DFT (r2SCAN) gives a Ga atom (neighbours O at 1.78, 1.85 and 1.87 Å; nearest metal Zn at 2.81 Å; 1.7 Å from the defect) with the most spin in its sphere at an O vacancy (charge +1; the missing O was bonded to 2 In, 1 Ga and 1 Zn; nearest metals Ga at 1.7 Å, In at 2.4 Å, Zn at 2.6 Å, In at 2.8 Å and Zn at 3.2 Å) in InGaZnO₄ in the amorphous phase (remark: not checked against measurements; a learned potential made the glass; this method's Ga and In couplings were 30 to 70% too small in two measured radicals; the isotropic part lacks core polarization; this form is never the stable one in HSE06) an isotropic ⁶⁹Ga hyperfine coupling of 1581 MHz, a principal ⁶⁹Ga hyperfine value (smallest in size) of 1519 MHz, a principal ⁶⁹Ga hyperfine value (middle in size) of 1520 MHz and a principal ⁶⁹Ga hyperfine value (largest in size) of 1704 MHz.